Simulation summary

With DFT-PBEsol, we obtain for Ag3C4LiN4S4 in P1 a CBM effective mass of 1.32 m_0.
Calculations on Hf3PtS8 in P-3m1 with r2SCAN+D3(BJ) yield a CBM effective mass of 0.61 m_0.
Calculations on As6Ge3Mg4P2Si in P1 (-0.75% uniaxial strain along [001]) with DFT-PBEsol yield a CBM effective mass of 0.14 m_0.
With DFT (LDA), we obtain for CSe2 in P42/mnm (at 2 GPa) a CBM effective mass of 0.69 m_0.
Calculations on BaHf2O6Pb in Pmm2 (+2.25% shear strain between [001] and [010]) with DFT-PBEsol yield a CBM effective mass of 0.95 m_0.
Calculations on CNaP in Cm (at 0.5 GPa) with DFT-HSE06 yield a CBM effective mass of 0.59 m_0.
With DFT-PBEsol, we obtain for Cd4MgTe7Zn2 in Imm2 (+1% uniaxial strain along [100]) a CBM effective mass of 0.08 m_0.
With DFT (LDA), we obtain for C6H8N2O2 in P21/c a CBM effective mass of 2.29 m_0.